Formula	Symmetry	System	Method	Remark	Substitution energy [eV]
HfV6Ge6	P6/mmm	substitutional molybdenum on the vanadium site (Mo(V)), site fraction 1/18	HSE	doubtful: it includes the strain energy of another functional's geometry	0.73
NaScIn2Cl6	R3	Br substituting for Cl (next to 1 Na and 1 Sc), 1 in 18	vdW-DF3-opt1	doubtful: it includes the strain energy of another functional's geometry	0.37
W3MoSe3Te5	P3m1	substitutional platinum on the tungsten site (Pt(W)) (next to 6 Se), site fraction 1/9	r²SCAN	doubtful: it includes the strain energy of another functional's geometry	2.27
Sr2YAg2	P4/mbm	substitutional cadmium on the silver site (Cd(Ag)), site fraction 1/12	HSE	doubtful: it includes the strain energy of another functional's geometry	0.04
cadmium silicon arsenide	P-4m2	substitutional indium on the silicon site (In(Si)), site fraction 1/8	SevenNet-0 (machine-learned potential)	-	0.12
KFeSe2	C2/c	substitutional manganese on the iron site (Mn(Fe)), site fraction 1/8	PET-OMat-S (machine-learned potential)	-	-0.50
ZrPt5Sb	P4/mmm	Sc substituting for Zr, 1 in 4	r²SCAN	-	-0.36
Ba2GaAl	R3m	substitutional cadmium on the gallium site (Cd(Ga)), site fraction 1/7	r2SCAN+SOC	doubtful: it includes the strain energy of another functional's geometry	0.74